Simulation summary

[r2SCAN+rVV10] (0001) surface of α-quartz SiO2 bearing 9.7 geminal silanols per nm², band of the O-H stretch of hydrogen-bonded OH bonded to Si (3 modes per cell) at the reacting site after the step O-H* + HfCl4 → O-HfCl3* + HCl, in-plane cell area of 1.4 nm² (remark: not checked against measurements; the product may have lower forms): infrared intensity (per cell, field normal to the surface) = 21 km/mol